compound & symmetry & method & result \\
\hline
monoclinic HfZr$_{5}$C$_{6}$ & C2/m, #12 & revTPSS & net magnetization 0.00 Bohr magnetons per atom \\
(11-23) rhombohedral Mg$_{3}$MnNi$_{8}$ surface & R3m, #160 & DFT-r2SCAN & specific surface energy 1.95 J m⁻² \\